Simulation summary

| Crystal | Symmetry | Case | Functional | Remark | Result |
|---|---|---|---|---|---|
| pristine monoclinic HfO2(-111) | - | surface Hf atom (bonded to 6 O, and to S of the adsorbate; 1.3 Å below the adsorbate-free surface's top heavy atom) beside reacted EtSH (split into C2H5S (on Hf) and H (on O)), adsorbate coverage of 0.76 per nm² | r²SCAN on r²SCAN+rVV10 geometries | other products may be lower | Q_Bader of Hf (ground state) 2.58 e; final-state partial charge on Hf from Bader analysis, including the charge of the core hole 2.65 e |
| α-cristobalite SiO2(101) with 4.9 single silanols per nm² | - | Hf atom (in C7H10HfN; bonded to N and 6 C, and to 2 O of the surface) of the adsorbed product of the step O-Hf(C5H5)(NMe2)2* → O-Hf(C5H5)(NMeCH2)* + HNMe2 (earlier: HfCp(NMe2)3 binds at O-H and loses NMe2 as HNMe2), coverage 0.61 per nm² | r²SCAN on r²SCAN+rVV10 geometries | the product may have lower forms | Q_Bader of Hf (ground state) 2.26 e; final-state partial charge on Hf from Bader analysis, including the charge of the core hole 2.24 e; increase in the adsorbate's Bader electron population with the core hole (an overestimate of the charge transfer) 0.26 |
| ordered Hf0.5Zr0.5O2 | Pc, monoclinic | oxygen vacancy adjacent to a substitutional gallium impurity at the hafnium site, polar orthorhombic phase, Hf and Zr in alternate (001) planes, charge -1, on the O site with 2 Hf at 2.04 to 2.14 Å and 1 Zr at 2.17 Å, atom: Hf with 6 O at 2.01 to 2.24 Å, 2.2 Å from the defect | r2SCAN meta-GGA | - | QTAIM atomic charge of Hf in the ground state 2.56 e; shift in the QTAIM atomic charge of Hf from its value in the defect-free crystal -0.11 e |
| monoclinic HfO2(010) between Pt(111) electrodes | - | Hf atom (bonded to 5 O at 1.96 to 2.69 Å and 1 Pt at 2.62 Å; 2.5 Å into the monoclinic HfO2(010) from the electrode's outer plane) in a stack | r2SCAN meta-GGA | one small model of the interface | topological (Bader) charge of Hf in the ground state 2.54 e; electron gain on the core-hole atom in bands within about 1 eV of the Fermi level 0.11 |
| OH/4H-SiC(0001) (1 OH on every top-layer Si) | - | Hf atom (bonded to 4 O, and to 3 O of the surface) of intact adsorbed Hf(OMe)4, adsorbate coverage of 1.02 per nm² | r²SCAN on r²SCAN+rVV10 geometries | an idealized termination | Q_Bader of Hf (ground state) 2.63 e; final-state partial charge on Hf from Bader analysis, including the charge of the core hole 2.77 e; increase in the adsorbate's Bader electron population with the core hole (an overestimate of the charge transfer) 0.22 |
| amorphous Al2O3 surface with F at an areal density of 7.2 atoms/nm² | - | Hf atom (bonded to 4 Cl, and to F and O of the surface) of intact adsorbed HfCl4, adsorbate coverage of 0.90 per nm² | r²SCAN on r²SCAN+rVV10 geometries | one small patch, and a learned potential made the glass; the surface is metastable, as it has a lower form; at best metastable, as a reacted form is lower | Q_Bader of Hf (ground state) 2.47 e; final-state partial charge on Hf from Bader analysis, including the charge of the core hole 2.49 e; increase in the adsorbate's Bader electron population with the core hole (an overestimate of the charge transfer) 0.20 |
| Si(100)-(2×1), with one NH2 and one H on each dimer, and every NH2 on the same side of the row | - | Hf atom (in Cl3Hf; bonded to 3 Cl, and to 2 N of the surface) of the adsorbed product of the step N-H* + HfCl4 → N-HfCl3* + HCl, coverage 0.85 per nm² | r²SCAN on r²SCAN+rVV10 geometries | the product may have lower forms; less sure, as electrons probably drifted into a level that the hole pulls down | final-state partial charge on Hf from Bader analysis, including the charge of the core hole 2.35 e; increase in the adsorbate's Bader electron population with the core hole (an overestimate of the charge transfer) 0.51 |
| AlN(0001), with three F for every four top Al atoms | - | Hf atom (bonded to 4 Cl, and to 2 F of the surface) of intact adsorbed HfCl4, coverage 1.00 per nm² | r²SCAN on r²SCAN+rVV10 geometries | the slab has an unscreened polarization field; a bond of the surface opens | Q_Bader of Hf (ground state) 2.50 e; final-state partial charge on Hf from Bader analysis, including the charge of the core hole 2.53 e; increase in the adsorbate's Bader electron population with the core hole (an overestimate of the charge transfer) 0.21 |
| W(110)/monoclinic HfO2(010)/W(110) with an excess of 5.6 O atoms nm⁻² | - | Hf atom (bonded to 7 O at 2.07 to 2.29 Å; 5.3 Å into the monoclinic HfO2(010) from the electrode's outer plane) in a stack | r2SCAN meta-GGA | one small model of the interface | topological (Bader) charge of Hf in the ground state 2.73 e |
| HfSiO4 | I41/amd | N on O's site next to N on O's site, charge 0 | r2SCAN meta-GGA | - | net atomic charge from Bader analysis for one Hf atom 5.7 Å from the center of the defect 2.74 e |
| TaN(001)/amorphous HfO2/TaN(001) | - | Hf atom (bonded to 7 O at 2.17 to 2.32 Å and 1 N at 2.39 Å; 2.7 Å into the amorphous HfO2 from the electrode's outer plane) in a stack | r2SCAN meta-GGA | one small model of the interface | topological (Bader) charge of Hf in the ground state 2.32 e; electron gain on the core-hole atom in bands within about 1 eV of the Fermi level 0.04 |